DFT results

At the r²SCAN+rVV10 level, the reaction H* → H(g) (desorption of a radical) at a surface In atom on InSb (110) surface, otherwise clean (next to an unterminated Sb atom, 1.80 nm² supercell) shows an In–H bond distance prior to dissociation of 1.74 angstrom.